First-principles data

splitting of RuH(PF3)2* into co-products RuH(PF3)* and PF3* on the (0001) face of ruthenium by r2SCAN+rVV10//rev-vdW-DF2 (remark: the same calculation in rev-vdW-DF2 missed its lab check; a bond is so stretched that an adsorbate may be little more than its pieces; a ligand is bound by another atom than usual) => E_TS − E_IS, with the adsorbed reactant as initial state 0.02 eV
reaction Ti(N(CH3)2)2(NH2)(Cp)* → Ti(N(CH3)2)2Cp(NH)* + H* on N/Ti-terminated TiN(100) by rev-vdW-DF2 (remark: this method missed its lab check) => E_TS − E_IS, with the adsorbed reactant as initial state 1.13 eV
the reaction cyclo[CH(O)CHCH2CHCHCH]* → cyclo[CH(O)CHCHCHCHCH]* + H* on Ir(111) by RPBE//rev-vdW-DF2 => E_TS − E_IS, with the adsorbed reactant as initial state 0.77 eV
decomposition of surface-bound CH3NH2 to surface-bound CH3 and NH2 on silicon-terminated NbSi2(10-12) by r2SCAN+rVV10//rev-vdW-DF2 (remark: the same calculation in rev-vdW-DF2 missed its lab check; the surface itself rearranges) => E_TS − E_IS, with the adsorbed reactant as initial state 1.70 eV
reaction Mo((CH3)3CN)2(N(CH3)2)2* → Mo(CH3C(CH2)(CH3)N)((CH3)3CN)(N(CH3)2)2* + H* on Mo(110) precovered with 9.1 NH per nm², A = 1.75 nm² by optB88-vdW//rev-vdW-DF2 (remark: the same calculation in rev-vdW-DF2 missed its lab check on clean surfaces' barriers; it may split as it lands; the layer rearranges into a higher form than its reference, and a lower one may exist; getting through the layer probably has a higher barrier) => E_TS − E_IS, with the adsorbed reactant as initial state 0.80 eV
surface decomposition of CH3CHCH* to CH3CCH* + H* on the Si termination of CoSi2(111) by RPBE//rev-vdW-DF2 => E_TS − E_IS, with the adsorbed reactant as initial state 1.04 eV
surface decomposition of CH3C* to CH2C* + H* on the Si termination of Mo5Si3(110) by r2SCAN+rVV10//rev-vdW-DF2 (remark: the same calculation in rev-vdW-DF2 missed its lab check) => E_TS − E_IS, with the adsorbed reactant as initial state 0.52 eV
the reaction NiCl* → Ni* + Cl* on Al/Ni-terminated NiAl(110) by RPBE//rev-vdW-DF2 (remark: the top lies below the separated reactants or products) => E_TS − E_IS, with the adsorbed reactant as initial state 0.50 eV
bond scission in MoOBr4* yielding MoOBr3* + Br* on hexagonal MoSi2(10-11) terminated by Si atoms by r2SCAN+rVV10//rev-vdW-DF2 (remark: the same calculation in rev-vdW-DF2 missed its lab check; the surface itself rearranges) => E_TS − E_IS, with the adsorbed reactant as initial state 0.17 eV, E_TS − E(gas-phase reactant) -3.87 eV
the reaction Rh(cod)(Cp)* → Rh(cyclo[CH2CH2CHCHCH2CHCHCH])(Cp)* + H* on Rh(211), cod: 1,5-cyclooctadiene by r2SCAN+rVV10//rev-vdW-DF2 (remark: the same calculation in rev-vdW-DF2 missed its lab check; the slab's lower magnetic state isn't used) => E_TS − E_IS, with the adsorbed reactant as initial state 0.44 eV, E_TS − E(gas-phase reactant) -3.32 eV
CH3CHCH2* -> CH2CHCH2* + H* on RhSi(011) with the MnP structure, Si-terminated, in the b < a < c setting by rev-vdW-DF2 (remark: this method missed its lab check) => E_TS − E_IS, with the adsorbed reactant as initial state 0.62 eV, E_TS − E(gas-phase reactant) -0.34 eV
reaction Al(CH3)3F* → Al(CH3)3* + F* on Al-terminated RuAl(100) precovered with 16.7 F per nm², A = 1.07 nm² by RPBE//rev-vdW-DF2 (remark: the surface itself rearranges; an adsorbed state may be short-lived; the barrier may be far too high, as the path may not begin at the reactant's lowest pose; the saddle has no imaginary mode on a rigid slab; the layer rearranges into a higher form than its reference, and a lower one may exist; the search may have missed a lower arrangement of the layer) => E_TS − E_IS, with the adsorbed reactant as initial state 0.92 eV, reverse E_a relative to isolated adsorbed products 0.81 eV
SiF2I2* dissociation to SiFI2* + F* on Si-terminated IrSi(011) (cell axes ordered b < a < c) by rev-vdW-DF2 (remark: this method missed its lab check; only an estimate, as no saddle converged) => E_TS − E_IS, with the adsorbed reactant as initial state 0.42 eV, E_TS − E(gas-phase reactant) -0.21 eV
Ta(NH3)F5_ads → Ta(NH2)(HF)F4_ads on TaN(10-11) (ε phase, N surface termination) by r2SCAN+rVV10//rev-vdW-DF2 (remark: the same calculation in rev-vdW-DF2 missed its lab check; the barrier may be far too high, as the path may not begin at the reactant's lowest pose; only an estimate, as no saddle converged) => E_TS − E_IS, with the adsorbed reactant as initial state 2.68 eV
COOH* dissociation into CO* and OH* on the Co/Si-terminated CoSi(100) surface by rev-vdW-DF2 (remark: this method missed its lab check; the saddle is mainly another motion than the bond's breaking) => E_TS − E_IS, with the adsorbed reactant as initial state 0.63 eV
the reaction TiCl4* → TiCl3* + Cl* on Si-terminated C54-TiSi2(111) precovered with 8.8 Si per nm², 1.36 nm² cell by optB88-vdW//rev-vdW-DF2 (remark: the same calculation in rev-vdW-DF2 missed its lab check on clean surfaces' barriers) => E_TS − E_IS, with the adsorbed reactant as initial state 0.34 eV, E_TS − E(gas-phase reactant) -0.31 eV, E_TS(covered) − E_TS(clean), both relative to the gas phase 0.27 eV